## a-SiO$_{2}$ terminated by OH at an areal density of 4.1 nm⁻², band of the antisymmetric deformation of CH3 bonded to N (3 modes per cell) at the reacting site before the step O-H* + (O)2Hf(C5H5)(NMe2)* → (O)3Hf(C5H5)* + HNMe2 (earlier: HfCp(NMe2)3 binds at O-H and loses NMe2 as HNMe2, then the grafted group loses NMe2 as HNMe2 to another O-H), simulation cell of 1.5 nm²
PBEsol results
remark: such values missed their lab check in r2SCAN+rVV10; one small patch, and a learned potential made the glass
harmonic wavenumber (intensity-weighted mean): 1423 cm-1